compound & space group & measured & functional & remark & result \\
\hline
Rh2SbTe6 & Pmn21 & - & r2SCAN+rVV10 & - & cell volume per atom 26.9 Å³/atom \\
NiGaSbS$_4$ & P3m1 & - & r2SCAN+rVV10 & - & D$_{calc}$ 4.44 g/cm3; energy above the convex hull of competing phases 53 meV/atom; energy of cohesion 3.80 eV atom⁻¹ \\
jacobsite (MnFe$_2$O$_4$) & - & ordered moment = 4.6 μB (spinel, powder, for Mn, 4.2 K, mean over tetrahedral A site, about 81% Mn, rest Fe, neutron diffraction), saturation magnetisation = 0.503 T (spinel, 293 K) & r2SCAN+U+rVV10 & - & largest site-resolved magnetic moment 3.98 μB; magnetisation μ$_{0M}$ 0.76 T; energy of the lowest non-ferromagnetic order relative to the ferromagnetic state -177 meV per magnetic atom \\
BaW$_2$O$_7$ & P2$_1$/c & - & DFT-r2SCAN & - & cell volume per atom 14.4 Å³/atom \\
alpha-Cr$_2$O$_3$ & - & - & DFT-r2SCAN & - & magnetic moment 0.00 μB/atom \\
Mn$_2$CN & P$\bar{6}$m2 & - & DFT-r2SCAN & - & D$_{calc}$ 6.61 g/cm3; energy above the convex hull of competing phases 400 meV/atom; energy of cohesion 4.70 eV atom⁻¹; electronic density of states at the Fermi level N(E$_F$) 0.21 per eV per atom \\
CoTi7N8 & Fm-3m & - & DFT-r2SCAN & the magnetic order is undecided & magnetic moment 0.16 μB/atom \\
Be$_2$VO$_4$ & Cmce & - & r2SCAN+U & - & magnetic moment 0.00 μB/atom \\